With r2SCAN+rVV10, we obtain for (C₄N₂S₆F₄)(AsF₆)₂ (#2) an average Bader volume of C of 5.6 Å3, an average Bader volume of As of 5.0 Å3, an average Bader volume of N of 15.4 Å3, an average Bader volume of S of 20.2 Å3 and an average Bader volume of F of 14.3 Å3.

With DFT-r2SCAN, we obtain for ScAlO₃ (#11) an average Bader volume of Sc of 8.7 Å3, an average Bader volume of Al of 3.4 Å3 and an average Bader volume of O of 15.7 Å3.

Calculations on BiFeO3 (C2/c) with r2SCAN+U yield an elastic stiffness constant C44 of 58.4 GPa, an elastic stiffness constant C55 of 64.4 GPa, an elastic stiffness constant C66 of 65.8 GPa, an elastic stiffness constant C15 of 12.9 GPa, an elastic stiffness constant C25 of -3.3 GPa and an elastic stiffness constant C35 of 0.2 GPa.

With DFT-r2SCAN, we obtain for Be2Sn2AsP3 (C2) a principal EFG component Vzz at the Be site of 0.108 ×10²¹ V/m², a ηQ(Be) of 0.65, a Be quadrupolar coupling constant CQ (absolute value) of 0.138 MHz, a highest NQR transition frequency for Be of 0.074 MHz, a principal EFG component Vzz at the Sn site of 1.44 ×10²¹ V/m² and a ηQ(Sn) of 0.83.

With DFT-r2SCAN, we obtain for Ni₈AlSi₂ (#71) a ⟨q_Bader⟩(Ni) of -0.38 e, a ⟨q_Bader⟩(Al) of 2.04 e and a ⟨q_Bader⟩(Si) of 0.51 e.

With r2SCAN+U, we obtain for KCrP2O7 (P21/c) a hull distance of 0.0 meV atom⁻¹ and a D_calc of 3.08 g/cc.

Calculations on Ta₂Nb₃Fe (#65) with DFT-r2SCAN yield a resistivity–mean free path product along the worst axis of 13.9 ×10⁻¹⁶ Ω m².

With DFT-r2SCAN, we obtain for ScMgPt₂ (#123) a shortest Mg–Pt bond length of 2.78 Å and a shortest Sc–Pt bond length of 2.81 Å.

With DFT-r2SCAN, we obtain for Y₂Ga₈Al (#123) (remark: metallic, and in good metals electrons carry most of the heat) a bulk/shear modulus ratio of 2.43, a longitudinal wave speed cL of 4.26 km/s, a shear wave velocity of 2.20 km/s, a mean sound velocity vm of 2.46 km/s, a Debye temperature θD of 273 K and a minimum lattice thermal conductivity of 0.67 W m-1 K-1.

With DFT-r2SCAN, we obtain for WPt₁₂Zn₃ (#123) a plasma energy ħω_p of 3.62 eV, a root-mean-square Fermi velocity of 3.01 ×10⁵ m/s, an electrical resistivity times electron MFP of 12.6 ×10⁻¹⁶ Ω m², a lowest free-carrier plasma energy of 2.51 eV, a maximum Drude plasma frequency of 4.06 eV and a product of bulk resistivity and mean free path (ρ0λ) along the optimal axis of 10.1 ×10⁻¹⁶ Ω m².

Calculations on La₃ZnGa (#63) with DFT-r2SCAN yield a net magnetic moment μ of 0.23 Bohr magnetons per atom.

With DFT-r2SCAN, we obtain for GdHPo (#187) a ΔHf of -1.11 eV per atom.

Calculations on HfFeRhAl (#216) with DFT-r2SCAN yield a shortest Fe–Al bond length of 2.66 Å, a shortest Hf–Fe bond length of 2.66 Å and a shortest Hf–Rh bond length of 2.66 Å.

With r2SCAN+rVV10, we obtain for RaMnS₂ (#63) a hole effective mass along c of 0.97 m_e, an a-axis hole effective mass of 16 m_e and a mh* along b of 16 m_e.

With r2SCAN+rVV10, we obtain for CaMgBi₂ (#139) a Bi 6s electron count per atom (filled states) of 1.9, an occupied Bi 6s band center relative to the Fermi level of -10.87 eV, a Bi 6p electron count per atom (filled states) of 4.2 and an occupied Bi 6p band center relative to the Fermi level of -2.40 eV.

Calculations on ZnNbF6 (P-1) with DFT-r2SCAN yield an elastic stiffness constant C44 of 25.1 GPa, an elastic stiffness constant C55 of 32.9 GPa, an elastic stiffness constant C66 of 21.9 GPa, an elastic stiffness constant C14 of -13.7 GPa, an elastic stiffness constant C15 of -2.0 GPa and an elastic stiffness constant C16 of -2.9 GPa.

With DFT-r2SCAN, we obtain for TaNbSi (Fmmm) a reflectivity for light of wavelength 450 nm of 53 %, a reflectivity for light of wavelength 550 nm of 54 %, a reflectivity for light of wavelength 633 nm of 53 % and a reflectivity for light of wavelength 650 nm of 53 %.

With DFT-r2SCAN, we obtain for SnNb₃Se₆ (#193) a ΔHf of -0.94 eV per atom.

With DFT-r2SCAN, we obtain for Mg₁₄NiZn (#38) an average volume per atom of 20.7 Å3/atom.

Calculations on Ba₂CaSi₂O₆ (#166) with DFT-r2SCAN yield a Ca quadrupolar coupling constant CQ (absolute value) of 0.088 MHz, a highest NQR transition frequency for Ca of 0.019 MHz, a principal EFG component Vzz at the Si site of -2.20 ×10²¹ V/m², a ηQ(Si) of 0.00, a principal EFG component Vzz at the O site of 1.66 ×10²¹ V/m² and a ηQ(O) of 0.40.

With DFT-r2SCAN, we obtain for MgVPd4 (P4/mmm) an average Bader volume of Mg of 5.3 Å3, an average Bader volume of V of 10.5 Å3 and an average Bader volume of Pd of 18.5 Å3.

With DFT-r2SCAN, we obtain for apatite-type Sr₅(AsO₄)₃F an elastic stiffness constant C11 of 121 GPa, an elastic stiffness constant C12 of 45.7 GPa, an elastic stiffness constant C13 of 51.1 GPa, an elastic stiffness constant C33 of 151 GPa and an elastic stiffness constant C44 of 30.8 GPa.

With r2SCAN+rVV10, we obtain for Cs2Mg3SnAs4 (Cm) an elastic stiffness constant C11 of 59.4 GPa, an elastic stiffness constant C12 of 21.8 GPa, an elastic stiffness constant C13 of 13.5 GPa, an elastic stiffness constant C22 of 70.5 GPa, an elastic stiffness constant C23 of 19.1 GPa and an elastic stiffness constant C33 of 73.0 GPa.

Calculations on K₂Na₃SiP₃ (#62) with r2SCAN+rVV10 shifted to the HSE06 gap yield a refractive index n along [100] at λ = 589 nm of 3.02, a RI at 589 nm (along b) of 2.23 and a c-axis refractive index at 589 nm of 2.90.

With DFT-r2SCAN, we obtain for SrMnS₂ (#63) a principal EFG component Vzz at the Sr site of 3.41 ×10²¹ V/m², a ηQ(Sr) of 0.57, a Sr quadrupolar coupling constant CQ (absolute value) of 25.1 MHz, a highest NQR transition frequency for Sr of 4.08 MHz, a principal EFG component Vzz at the Mn site of 2.22 ×10²¹ V/m² and a ηQ(Mn) of 0.24.

Calculations on FeP₄O₁₁ (#2) with r2SCAN+U yield a Fe 3d electron count per atom (filled states) of 6.1, a Fe 3d-band center vs. VBM (occupied states) of -3.21 eV, a P 3p electron count per atom (filled states) of 0.9, a P 3p-band center vs. VBM (occupied states) of -7.70 eV, an O 2p electron count per atom (filled states) of 4.7 and an O 2p-band center vs. VBM (occupied states) of -5.53 eV.

With DFT-r2SCAN, we obtain for ordered Zr₀.₅Ti₀.₅PdSn (#6) a shortest Pd–Sn bond length of 2.65 Å, a shortest Ti–Pd bond length of 2.66 Å and a shortest Zr–Pd bond length of 2.72 Å.

Calculations on Ca₂TaWO₆ (#146) with r2SCAN+U yield a ΔHf of -2.98 eV per atom.

With DFT-HSE06, we obtain for KGdO₂ (#166) a calculated band gap of 5.36 eV.

With r2SCAN+U, we obtain for Sn₂MoO₆ (#150) an ab-plane effective electron mass of 0.35 m_e and an electron effective mass me* along the c direction of 0.44 m_e.

With r2SCAN+rVV10, we obtain for LiCeTe₂ (#166) a net magnetic moment μ of 0.00 Bohr magnetons per atom.

With DFT-r2SCAN, we obtain for Ca₂MgGeN (#123) a reflectivity for light of wavelength 450 nm of 33 %, a reflectivity for light of wavelength 550 nm of 27 %, a reflectivity for light of wavelength 633 nm of 33 % and a reflectivity for light of wavelength 650 nm of 35 %.